Simulation summary

the gas-phase dissociative ionization e⁻ + Fe(CO)3(CNMe) → Fe(CO)2(CNMe) + CO⁺ + 2 e⁻, CNMe: methyl isocyanide by B2GP-PLYP-D3(BJ)//ωB97X-D3(BJ) (remark: not checked against measurements; the double hybrid and the other functionals disagree; a ground state's spin is unsure; spin-contaminated; an electronic state is unsure) -> minimum energy thermochemically required for the reaction at 0 K 16.17 eV
a-InGaZnO (In:Ga:Zn = 1:2:1), In atom (neighbours O at 2.07, 2.09, 2.14, 2.18 and 2.28 Å; nearest metal Ga at 2.88 Å; 2.44 Å from the defect) at interstitial H (charge +1; as a hydroxyl; nearest metals Zn at 2.4 Å, Ga at 2.4 Å, In at 2.4 Å, Ga at 2.8 Å and In at 2.8 Å) by r2SCAN (remark: such values missed their lab check, which had only other elements; a learned potential made the glass) -> ¹¹⁵In quadrupole coupling C_Q (eQV_zz/h) 309 MHz, quadrupole asymmetry parameter η 0.86
first transition state in the aqueous oxidation of the Si-Si bond of SiH(SiH3)F-SiH3 (a cluster model of silicon) by H2O2, 3 further explicit waters, etchant at 1 mol/L, multistep oxidation; at this point: Si-O forms and H transfer by B3LYP-D4/C-PCM -> length of the Si–Si bond to the leaving group 2.354 Å, unsigned wavenumber of the imaginary mode 308 1/cm, Si-O distance (forming bond) 1.989 Å, bond angle between the attacking and departing groups 90 degrees
amorphous HfO2 film surface with an areal OH density of 6.7/nm², reaction C4H4N* + H* → pyrrole at a full inhibitor layer of pyrrole (bound by pyrrole + OH* → C4H4N* + H2O; 3.3 per nm²), 1.19 nm² surface unit cell by transition-state theory on r²SCAN+rVV10 (remark: this method missed its lab check on layers' densities and losses; one patch of a glass that a learned potential made) -> Arrhenius activation energy E_a,f of the forward step, T = 250 °C 0.49 eV, base-10 logarithm of the forward frequency factor in s⁻¹ at 250 °C 12.9, log10 of the forward rate constant in s⁻¹ at 250 °C 8.2, log10 of the reverse rate constant in s⁻¹ at 250 °C 11.0, Arrhenius-form activation energy for release of the gaseous product from the surface at 250 °C 0.67 eV, log10 of the prefactor of desorption of the gaseous product in s⁻¹ at 250 °C 16.8
4H-SiC, oxygen-vacancy pair (OC–VC), 4H polytype, charge -1, spin 1/2, on the hexagonal site of C and the quasi-cubic site of C, about Cs symmetry, nucleus: C with 4 Si at 1.84 to 2.19 Å, 2.19 Å from the atom with the most spin, mean of 2 alike by r²SCAN on HSE06 geometries -> Voronoi spin population of the atom 0.066 electrons
amorphous InGaZnO4 with a low mass density of 5.24 g cm⁻³, Ga atom (neighbours O at 1.96, 1.97, 2.00 and 2.01 Å; H at 1.58 Å; nearest metal Zn at 2.93 Å; 1.58 Å from the defect) at interstitial H (charge -1; as H on metal; nearest metals Ga at 1.6 Å, In at 2.7 Å, Ga at 2.7 Å, Ga at 2.9 Å and Zn at 2.9 Å) by LAK ΔSCF on r²SCAN geometries (remark: not checked against measurements; a learned potential made the glass; usually not the lowest form at this charge; without the cell's charged background, about 0.2 eV higher per unit of positive charge) -> Ga 2p core-level shift (CLS) from the mean Ga binding energy in the pristine film -0.01 eV
SrCo2Al9 (#191), r2SCAN-relaxed structure by r2SCAN -> resistivity–mean free path product for transport along a, constant-λ approximation 43.4 ×10⁻¹⁶ Ω m², ρλ along the c axis at constant λ 23.2 ×10⁻¹⁶ Ω m², resistivity × mean free path (constant MFP, based on direction-averaged conductivity) 33.7 ×10⁻¹⁶ Ω m²
amorphous Ta2O5 film surface with an areal OH density of 4.7/nm², reaction Ru(tmm)(CO)3 → Ru(tmm)(CO)2* + CO (Ru(tmm)(CO)3 = tricarbonyl(trimethylenemethane)ruthenium) at a full inhibitor layer of acetylacetone (enol) (bound by Hacac + OH* → C5H7O2* + H2O; 3.1 per nm²), less one molecule per cell,, A = 1.27 nm², P = 10 Pa by transition-state theory on optB88-vdW//r²SCAN+rVV10 (remark: not checked against measurements; an unconfirmed saddle; one patch of a glass that a learned potential made; the slab has a lower form; with estimated vibrations) -> lg(r_net / s⁻¹) per site, competing pathways excluded, T = 150 °C -6.1, lg(r_net / s⁻¹) per site, competing pathways excluded, T = 250 °C -4.9, lg(r_net / s⁻¹) per site, competing pathways excluded, T = 350 °C -4.0
gas-phase DEA reaction AsF4 + e⁻ → AsF3 + F⁻ by ωB97M-V//ωB97X-D3(BJ) (remark: not checked against measurements) -> minimum energy thermochemically required for the reaction at 0 K -1.91 eV
Si substituting for Mo at the coincidence interface of tetragonal MoSi2(110) with β-Si3N4(0001), one antisite atom per 0.53 nm², matched at 3:1 surface cells, rotated by 29.9°, Si3N4 strained by 3.1% and 2.8% by PBEsol (remark: not checked against measurements; an idealized interface, with no sites tried inside the Si3N4; the two sides sheared, so it depends on the coverage) -> minimum segregation energy over all sites, relative to a substitutional site in bulk MoSi2 (negative if bound) -4.17 eV
NbPS (Immm), r2SCAN structure, axes a < b < c by r²SCAN + Boltzmann transport with a constant mean free path (remark: not checked against measurements) -> transverse orbital magnetoresistance ratio averaged over three axes for field times mean free path of 100 T nm 1.3 %, transverse orbital magnetoresistance ratio averaged over three axes for field times mean free path of 1000 T nm 46 %, longitudinal orbital MR ratio [ρ(B) − ρ(0)]/ρ(0) at Bℓ = 100 T nm, three-axis mean 0.41 %, longitudinal orbital MR ratio [ρ(B) − ρ(0)]/ρ(0) at Bℓ = 1000 T nm, three-axis mean 10 %
H/Si(110) surface, H-covered everywhere but the reaction site, reaction PH3(g) → PH2* + H* (dissociative adsorption) at two bonded surface atoms (bare Si and bare Si), surface cell area 1.25 nm² by r²SCAN+rVV10 (remark: not checked against measurements) -> adsorption energy of the reactant before it reacts (negative values mean binding) -1.12 eV, overall reaction energy, from the separated reactants to the product -2.45 eV
aqueous cleavage of the Ga-O bond of Ga(OH)2(H2O)-OSn(OH)3 (a cluster model of an oxide of In, Ga, Zn or Sn, such as IGZO or ITO) by H2O2 (keeping its O-O bond), 3 additional explicit waters, etchant concentration 1 mol/L, via initial coordination of the entering group to the metal by ωB97M-V/C-PCM//B3LYP-D4 (remark: this method missed its lab check; the change with temperature is unreliable; the metal has fewer neighbors than in many solids, so may react far more easily than its film; the metal may hold too few waters; ωB97M-V's barriers on metals are below measured ones; forms with a further bridge, which can be much lower, were left out) -> common logarithm of the transition-state theory (TST) rate per bond per second in 1 molar etchant at 80 °C 2.9
La7Pt3 (#186), r2SCAN-relaxed structure by LAK + Boltzmann transport with a constant mean free path (remark: not checked against measurements) -> transverse orbital magnetoresistance ratio averaged over three axes for field times mean free path of 100 T nm 5.4 %, transverse orbital magnetoresistance ratio averaged over three axes for field times mean free path of 1000 T nm 130 %, longitudinal orbital MR ratio [ρ(B) − ρ(0)]/ρ(0) at Bℓ = 100 T nm, three-axis mean 2.5 %, longitudinal orbital MR ratio [ρ(B) − ρ(0)]/ρ(0) at Bℓ = 1000 T nm, three-axis mean 36 %
clean Ru(0001), C atom (bonded to 2 H, C and I) of intact adsorbed EtI, surface coverage 0.99 nm⁻² by RPBE ΔSCF on r²SCAN+rVV10 geometries (remark: its lab check passed, but had no case like this; at best metastable, as a reacted form is lower) -> C 1s binding energy (referenced to the Fermi level, calibrated to one measured line) 283.90 eV
5-layer stack of GaS in AbbA CaaC AbbA CaaC AbbA stacking, site order: bottom to top, uppercase = anion by optB86b-vdW (remark: not checked against measurements) -> valence band maximum with respect to the top-surface vacuum level -5.853 eV, conduction-band minimum (CBM) measured from the upper-surface vacuum level -4.104 eV